First-principles data

| Formula | Space group | Case | Functional | Remark | Bond distance r_W–C (bond with the largest elongation, ε_tensile = 30%) [angstrom] | Bond distance r_W–C (bond with the largest elongation, ε_tensile = 32.5%) [angstrom] | Bond distance r_W–C (bond with the largest elongation, ε_tensile = 35%) [angstrom] |
|---|---|---|---|---|---|---|---|
| WC | P-6m2 | WC-type, [0001] tension under a constant hydrostatic pressure of 4 GPa, other stress components relaxed, stress and strain relative to the hydrostatic state | r²SCAN | past the first instability in r2SCAN | 2.437 | 2.460 | 2.481 |